TlSe-type InGaTe2 (I4/mcm), Ta substituting for In, 1 in 8
functional: DFT-r2SCAN
remark: doubtful: the cell's symmetry or starting geometry may have kept it from a lower structure
⟨dNN⟩ (dopant site, 10-fold coordination): 3.249 angstrom
change in average atomic volume: -5.384 %

LaAu₁₀Ag₂ (No. 2), Pb at the Ag position (PbAg), site fraction 1/4
functional: DFT-r2SCAN
⟨dNN⟩ (dopant site, 10-fold coordination): 3.103 angstrom
change in average atomic volume: 3.377 %

φ-AgIn₂ (No. 140), Al at the Ag position (AlAg), site fraction 1/8
functional: DFT-r2SCAN
⟨dNN⟩ (dopant site, 10-fold coordination): 2.940 angstrom
change in average atomic volume: -0.068 %

In₆AsSb₅ (No. 99), Pb at the In position (PbIn) (next to 2 In and 8 Sb), site fraction 1/12
functional: DFT-r2SCAN
remark: doubtful: the result may have an error that comes from the set-up or the analysis
⟨dNN⟩ (dopant site, 10-fold coordination): 3.506 angstrom

β-moly disilicide (No. 180), Se at the Mo position (SeMo), site fraction 1/9
functional: DFT-r2SCAN
remark: doubtful: the result may have an error that comes from the set-up or the analysis
⟨dNN⟩ (dopant site, 10-fold coordination): 2.682 angstrom

orthorhombic PtSi (Pnma), Al substituting for Pt, 1 in 16
functional: DFT-r2SCAN
⟨dNN⟩ (dopant site, 10-fold coordination): 2.663 angstrom
change in average atomic volume: 0.263 %

tribarium silicate (Ba₃SiO₅) (No. 140), Sc at the Ba position (ScBa) (10-fold site), site fraction 1/12
functional: DFT-r2SCAN
⟨dNN⟩ (dopant site, 10-fold coordination): 2.841 angstrom
change in average atomic volume: 3.492 %

barium zinc diphosphate (BaZnP₂O₇) (No. 2), Lu at the Ba position (LuBa), site fraction 1/4
functional: DFT-r2SCAN
⟨dNN⟩ (dopant site, 10-fold coordination): 2.601 angstrom
change in average atomic volume: -3.255 %

HfNiSi (No. 166), Zr at the Hf position (ZrHf) (10-fold site), 8.33% Zr doping
functional: DFT-HSE06
⟨dNN⟩ (dopant site, 10-fold coordination): 2.724 angstrom
change in average atomic volume: 0.155 %